| Formula | Method | Remark | Migration barrier on the upper terrace, by hopping [eV] | Energy barrier for hops parallel to the step, at its lower edge [eV] | Step-edge crossing barrier for a downward hop, referenced to the adatom at the upper edge [eV] | Ehrlich–Schwoebel barrier for hopping (step-descent saddle energy minus terrace saddle energy) [eV] | Activation energy for step descent via the exchange mechanism, starting at the upper edge [eV] | Ehrlich-Schwoebel (ES) barrier, exchange mechanism, as descent saddle minus terrace saddle [eV] |
|---|---|---|---|---|---|---|---|---|
| Ti monomer at a close-packed step on Cu(100) | GGA-PBEsol | the same calculation in r2SCAN+rVV10 missed its lab check on barriers | 0.558 | 0.314 | 1.166 | 0.773 | 0.366 | -0.027 |